Simulation summary

1. rocksalt titanium(III) nitride, (110) surface plane, slab thickness = 8.9 Å: PBE work function 3.03 eV [experimental value: TiN (Fm-3m): work function = 4.7 eV]
2. CuSn₃O₄ [I4mm, tetragonal], two-dimensional crystal, 2L: rev-vdW-DF2 (remark: doubtful) work function 4.94 eV